Crystal	Theory	Remark	Result
one Au atom on free-standing pristine monolayer 1T-ZrS2	rev-vdW-DF2 on r2SCAN+rVV10 geometries	not checked against measurements	trans-sheet penetration energy barrier measured from the as-landed position 2.05 eV
single Sr atom on a pristine 2D InSe sheet, one monolayer thick and freestanding	RPBE on r2SCAN+rVV10 geometries	not checked against measurements; may not be converged; a trap on the path costs more to leave	trans-sheet penetration energy barrier measured from the as-landed position 1.29 eV
one Ir atom on free-standing monolayer 1H-MoS2 with a vacancy of one Mo and three of its S neighbours (cut from the upper face)	rev-vdW-DF2 on r2SCAN+rVV10 geometries	not checked against measurements; the top is a crossing of two electronic states; leaving the opening costs more	penetration barrier from above, relative to the landing site 0.01 eV; E_a for penetration of the sheet from below, from the landing site 0.04 eV
single Co atom on free-standing monolayer 1H-WS2 with a V_WS3 vacancy complex (one W and three neighbouring S, cut from the upper face)	HSE06+rVV10 on r2SCAN+rVV10 geometries	not checked against measurements; leaving the opening costs more	penetration barrier from above, relative to the landing site 0.03 eV; E_a for penetration of the sheet from below, from the landing site 0.09 eV
one Cr atom on a free-standing trigonal-prismatic (1H) MoS2 monolayer missing one S atom from its upper face	r2SCAN+rVV10	not checked against measurements; assumes that the spin changes freely	penetration barrier from above, relative to the landing site 3.78 eV; E_a for penetration of the sheet from below, from the landing site 2.78 eV
isolated Fe atom on substrate-free 1T-HfSe2 single layer with a cross-layer Se vacancy pair on nearest-neighbour top and bottom sites	RPBE on r2SCAN+rVV10 geometries	not checked against measurements; the empty opening is metastable; assumes that the spin changes freely	trans-sheet penetration energy barrier measured from the as-landed position 1.07 eV
single Sr atom on defective monolayer h-BN (free-standing, single B vacancy)	HSE06+rVV10 on r2SCAN+rVV10 geometries	not checked against measurements; leaving the opening costs more	trans-sheet penetration energy barrier measured from the as-landed position 4.79 eV
one Ru atom on free-standing monolayer 1H-WSe2 with two neighbouring empty Se columns	RPBE on r2SCAN+rVV10 geometries	not checked against measurements; assumes that the spin changes freely; leaving the opening costs more	trans-sheet penetration energy barrier measured from the as-landed position 0.37 eV
one Rh atom on free-standing monolayer h-BN with a six-atom hole (one ring) whose 6 rim atoms each carry one H	r2SCAN+rVV10	not checked against measurements; a trap on the path costs more to leave; leaving the opening costs more	trans-sheet penetration energy barrier measured from the as-landed position 0.31 eV
one W atom on free-standing monolayer 1H-MoTe2 with one Mo vacancy	rev-vdW-DF2 on r2SCAN+rVV10 geometries	not checked against measurements; a trap on the path costs more to leave; leaving the opening costs more	trans-sheet penetration energy barrier measured from the as-landed position 0.25 eV
one Rh atom on a perfect hexagonal SiO2 bilayer sheet without a substrate	rev-vdW-DF2 on r2SCAN+rVV10 geometries	not checked against measurements	trans-sheet penetration energy barrier measured from the as-landed position 0.22 eV; ΔE‡ for passage through the sheet from the most stable site 0.23 eV
one Bi atom on free-standing graphene with a Stone-Wales defect	r2SCAN+rVV10	not checked against measurements	trans-sheet penetration energy barrier measured from the as-landed position 8.54 eV